Simulation summary

Within PBEsol, CdZn3GeO6 (space group R3m, rhombohedral) is found to have a formation energy of -1.30 eV per atom.
Within PET-OMat-S (machine-learned potential), Sc2N3 (space group P-3m1, trigonal) is found to have a formation energy of -0.58 eV per atom.
Within r2SCAN, Sr8CuN4 (space group R-3m, rhombohedral) is found to have a formation energy of -0.60 eV per atom.
Within r2SCAN-L, Cu3VSe4 (space group Imm2, orthorhombic) (remark: doubtful: it includes the strain energy of another functional's geometry) is found to have a formation energy of -0.39 eV per atom.
Nb6Cr8Co8Ge7 (space group Fm-3m, cubic) was studied in PBE, where its formation energy equals -0.15 eV per atom.
AlMoN2 (space group P-3m1, trigonal) was studied in MACE-MPA-0 (machine-learned potential), where its formation energy equals -0.67 eV per atom.
LuTiTaO6 (space group P-31c, trigonal) was studied in r2SCAN, where its formation energy equals -3.46 eV per atom.
Mo3S4Te2 (space group P-3m1, trigonal) was studied in r2SCAN+rVV10, where its formation energy equals -0.54 eV per atom.